When the short-circuited TiN(111)/Pca2_1-ZrO<sub>2</sub>(001)/TiN(111) heterostructure with each electrode terminated by its N plane (single-domain slab with 8 cation planes, rock-salt-structured TiN strained to match it, abrupt contacts, P = 0 for cubic fluorite) is calculated with r2SCAN+rVV10 (remark: not checked against measurements), the lower principal strain of the electrode to fit the film (positive if tensile) is 1.7 % and the higher principal strain of the electrode to fit the film (positive if tensile) is 1.9 %.